compound & case & method & remark & base-10 logarithm of the forward reaction rate constant in s⁻¹ at 200 °C & base-10 logarithm of the forward reaction rate constant in s⁻¹ at 300 °C & base-10 logarithm of the forward reaction rate constant in s⁻¹ at 400 °C & log10 of the reverse reaction rate per site in s⁻¹ at unit coverages and 300 °C & log10 of the probability of reaction per surface impingement from the gas at 300 °C \\
\hline
reaction Si(CH3)3(N(C(CH3)(NCH3))(CH3))* → Me-amd* + Si(CH3)3* on Cu(111) & Me-amd: N,N'-dimethylacetamidinate & harmonic transition-state theory on rev-vdW-DF2 & this method missed its lab check on barriers & -1.8 & 0.5 & 2.2 & -0.7 & -10.7 \\